{"compound": "Sc₂Zr₂N₃ (scandium zirconium nitride)", "space_group": "C2/m", "system": "(311̄) face", "method": "RPBE", "E_ads(H) from RPBE [eV]": -0.789}
{"compound": "Ni₆Si₂B(112̄1) surface", "space_group": "P6̄2m", "method": "RPBE", "E_ads(H) from RPBE [eV]": -0.56, "E_ads(S) from RPBE [eV]": -1.47, "ΔE_H* − ΔE_S* (RPBE) [eV]": 0.91}